{"formula": "monoclinic Al7As4Sb3", "sg": "Cm", "case": "neutral Sb-on-As antisite (SbAs) (site 1 of 4), 28-atom cell, chemical potentials of the pure elements", "xc": "PET-OMAD-S (machine-learned potential)", "E_form [eV]": 0.63}
{"formula": "hexagonal Sn3AgZr5", "sg": "P63/mcm", "xc": "OFR2", "DOS near EF (about ±0.4 eV) [states/eV per atom]": 0.738}
{"formula": "tetragonal Al2Pt2Ba", "sg": "P4/nmm", "case": "(100) slab, slab thickness = 11.1 Å", "xc": "rev-vdW-DF2", "DOS near EF (about ±0.2 eV) [states/eV per atom]": 0.525}
{"formula": "trigonal ZnBaOS", "sg": "P3m1", "case": "(11-20) slab, slab thickness = 8.0 Å", "xc": "HSE06 hybrid DFT", "IP [eV]": 5.09}
{"formula": "Heusler Ni2LiGe", "sg": "Fm-3m", "case": "Co replacing Ni (CoNi), substituted fraction x = 1/16", "xc": "r²SCAN+rVV10", "DOS near EF (about ±0.4 eV) [states/eV per atom]": 0.572}
{"formula": "ScSiGeTaO8", "sg": "I-4m2", "xc": "r2SCAN meta-GGA", "lattice constant a [Å]": 6.556, "unit-cell parameter c [Å]": 6.053}
{"formula": "orthorhombic Tl3ClBr2", "sg": "Immm", "case": "(100) slab, slab thickness = 11.5 Å", "xc": "r²SCAN+rVV10", "calculated minimum vertical band gap [eV]": 2.191}
{"formula": "trigonal Zr2HfC3", "sg": "P-3m1", "xc": "r2SCAN meta-GGA", "lattice constant a [Å]": 3.315, "unit-cell parameter c [Å]": 8.119, "crystallographic density Dx [g/cm3]": 8.532, "avg. NN distance rNN [Å]": 2.339, "separation of the closest pair of atoms [Å]": 2.329}